r2SCAN-D4//ωB97X-D3(BJ) gives the gas-phase dissociative electron attachment e⁻ + Fe(C4H6) → Fe⁻ + 1,3-C4H6 (ligand: butadiene) (remark: not checked against measurements) a thermochemical threshold at 0 K of 1.13 eV.

LAK on r2SCAN geometries predicts that heavily doped GaAs (F-43m) with 3.7% substitution of As by Te ([Te] = 8.1×10²⁰ cm⁻³) (neutral dopants in a periodic supercell, undoped r2SCAN lattice parameters, without SOC) (remark: not checked against measurements) has an electron–dopant scattering potential (rms matrix element × cell volume) for states 0.64 Å⁻¹ apart and 0.49 eV from the band edge of 23 eV Å³.

RPBE-D3//r2SCAN+rVV10 predicts that SiH3(NMe2) adsorbed on bare anatase TiO2(101) (adsorbed without dissociation, 0.86/nm²) (remark: not checked against measurements) has an adsorption energy E_ads (negative = exothermic) of -1.06 eV.

ωB97M-V//ωB97X-D3(BJ) predicts that the gas-phase EI fragmentation pathway C2F5COF + e⁻ → CF3CFCFO + F⁺ + 2e⁻ (parent molecule: pentafluoropropionyl fluoride) has a thermochemical threshold at 0 K of 22.02 eV.